First-principles data

[HSE06 (relaxed in HSE06)] chlorine substituting for oxygen in amorphous gallium zinc oxide with Ga:Zn = 1:2 (remark: a learned potential made the glass; not checked against measurements; a lower hop is often missed; one hop doesn't show how mobile it is): site-to-site standard deviation of the lowest single-hop migration barrier of Cl in charge state +1 = 0.50 eV
[HISS] an O vacancy in amorphous In-Al oxide (In:Al = 2:1) (remark: a learned potential made the glass; not checked against measurements): σ over sites of the lowest single-hop barrier for vacancy migration, charge +2 = 0.39 eV
[HSE06 (relaxed in HSE06)] H_O (one H on an O site) in amorphous In-Si-Zn oxide with In:Si:Zn = 3:1:2 (remark: a learned potential made the glass; not checked against measurements): standard deviation over sites of the lowest single-hop barrier, charge +1, from H on metal to a hydroxyl = 0.31 eV
[DD-PBE0] amorphous indium gallium zinc oxide (In:Ga:Zn = 3:1:2 in atomic ratio) with interstitial oxygen (remark: a learned potential made the glass; not checked against measurements; it may sooner change its charge at some sites; a lower hop is often missed; the sites that gave a value needn't be typical): standard deviation over sites of the lowest single-hop barrier (charge -2, the spare oxide ion moves on) = 0.38 eV